First-principles data

Q: What does r²SCAN+rVV10 give for a top Hf atom (originally bonded to 4 O and 3 Cl) carrying 4 OCH3 (the surface has 4 Cl fewer) on chlorinated monoclinic HfO2(-111), with 9.2 Cl per nm² (1.31 nm² cell) (remark: a state may be metastable; includes the strain of a crowded layer)?
A: The Bader partial charge on the hafnium atom is 2.63 e, the total ligand charge from Bader analysis is -2.58 e, the displacement of the Hf atom away from the surface is 2.58 Å, the shortest bond length between the Hf atom and the surface is 2.22 Å and the number of unbroken bonds between the Hf atom and the surface is 1.

Task: estimate the r²SCAN+rVV10 result for a top Hf atom (originally bonded to 6 F) carrying 2 PMe3 on (100) facet of HfF₄ (1.52 nm² supercell) (remark: a state may be metastable).
Answer: Bader partial charge on the hafnium atom 2.76 e, total ligand charge from Bader analysis 0.46 e, displacement of the Hf atom away from the surface 0.13 Å, shortest bond length between the Hf atom and the surface 2.05 Å and number of unbroken bonds between the Hf atom and the surface 6